Simulation summary

Interstitial O in monoclinic ZrO2 (space group P21/c) (charge +2, atom: Zr with 8 O at 2.05 to 2.29 Å, 2.3 Å from the defect) was studied in PBEsol ΔSCF on r²SCAN geometries (remark: such values missed their lab check, which had only other elements), where its core-level Zr 3d binding-energy shift (relative to the perfect crystal) equals 0.57 eV.